DFT results

formula  space group  case  theory  longest distance from W to its first shell of neighbours [Å]  mean transverse strain [%]
monoclinic W2MoReTe8  Pm, No. 6  ε_[100] = -0.8%, uniaxial  PBE+D3(BJ)  2.832  0.288
HfWO5  Pmn21  -0.5% uniaxial strain along [100]  DFT (PBEsol)  2.124  0.138